DFT results

ordered K0.25Na0.75BeSb in P-3m1 | r2SCAN meta-GGA | V/N: 24.1 Å3/atom
Hf3ZrO6 in Cmm2 | DFT-LDA | V/N: 10.6 Å3/atom
AlV(P2O7)2 in P21 | r2SCAN+rVV10 | V/N: 11.6 Å3/atom
La6IrGa2 in P-62m | r2SCAN meta-GGA | V/N: 29.2 Å3/atom
NiTh5O8 in P-3m1 | r2SCAN meta-GGA | V/N: 16.1 Å3/atom
CsHf4N5 in R-3m | r2SCAN+rVV10 | V/N: 13.6 Å3/atom
CsTlBaPt2Ir4B7N7Te12 in P3 | r2SCAN+rVV10 | V/N: 22.9 Å3/atom
MgB12H12 in R-3 | r2SCAN meta-GGA | V/N: 9.5 Å3/atom
Ba3Pt7Au8 in P-62m | r2SCAN meta-GGA | V/N: 20.7 Å3/atom
GaSCl in P-3m1 | optB86b-vdW | V/N: 23.8 Å3/atom
NaZr2N3 in Immm | DFT (PBEsol) | V/N: 12.1 Å3/atom
Co2TeO6 in P42/mnm | r2SCAN meta-GGA | V/N: 9.6 Å3/atom
Mn5Ga12 in Amm2 | r2SCAN meta-GGA | V/N: 16.2 Å3/atom
NaCuBeSnS4 in I-4 | r2SCANh | V/N: 20.5 Å3/atom
Ca3Mg2Cu2As4 in P-3m1 | r2SCAN meta-GGA | V/N: 21.3 Å3/atom
Sc2GeSe4 in Fd-3m | r2SCAN+rVV10 | V/N: 25.4 Å3/atom